First-principles data

HSE06 run on monoclinic Ag3 Al4 Ir6 Rh3 (Cm, No. 8) (remark: doubtful: it includes the strain energy of another functional's geometry) finished: enthalpy of formation = -0.22 eV per atom
PBEsol run on tetragonal As1 Cd1 Cu1 (I41md, No. 109) finished: enthalpy of formation = 0.13 eV per atom